Computed values

According to r²SCAN+rVV10, CuPt-ordered InGaP2 [R3m] has a shear modulus G of 43 GPa and a Young's modulus of 108 GPa.

According to DFT (r2SCAN), PbAl$_{2}$O(BO$_{3}$)$_{2}$ [R32, #155] has a shear modulus G of 29 GPa and a Young's modulus of 80 GPa.

At the DFT (r2SCAN) level, CaZnSn [P63mc] shows a shear modulus G of 41 GPa and a Young's modulus of 98 GPa.

According to r²SCAN+U, MgVO$_{3}$ (magnesium vanadium oxide) [Pnma, #62] has a shear modulus G of 115 GPa and a Young's modulus of 290 GPa.

At the r²SCAN+rVV10 level, TeF6 [Pnma] shows a shear modulus G of 9 GPa and a Young's modulus of 23 GPa.

According to r²SCAN+rVV10, Si$_{3}$Te$_{2}$S [P-3m1, #164] has a shear modulus G of 49 GPa and a Young's modulus of 115 GPa.

According to DFT (r2SCAN), La3FeO6 [Cmc21] has a shear modulus G of 46 GPa and a Young's modulus of 124 GPa.

At the DFT (r2SCAN) level, Ti$_{8}$ON$_{7}$ [Fm-3m, #225] shows a shear modulus G of 186 GPa and a Young's modulus of 458 GPa.

According to DFT (r2SCAN), Sr$_{2}$Rh$_{4}$PtB$_{4}$ (strontium rhodium platinum boride) [Fmmm, #69] has a shear modulus G of 89 GPa and a Young's modulus of 227 GPa.

According to DFT (r2SCAN), CaAg$_{2}$GeSe$_{4}$ [P-42m, #111] has a shear modulus G of 9 GPa and a Young's modulus of 25 GPa.

At the r²SCAN+rVV10 level, Cs$_{2}$Te (cesium telluride) [Fm-3m, #225] shows a shear modulus G of 4 GPa and a Young's modulus of 10 GPa.

According to DFT (r2SCAN), ordered Hf$_{0.75}$Zr$_{0.25}$O$_{2}$ [I-42m, #121] has a shear modulus G of 63 GPa and a Young's modulus of 171 GPa.